Calculated properties

According to HSE06 hybrid DFT, AlSe (P63mc, hexagonal) has an ion-clamped dielectric constant of 5.87, a refraction index of 2.42, a Δn of 0.317, a below-gap reflectance of 0.173 and an α_el of 7.39 Å³ per formula unit.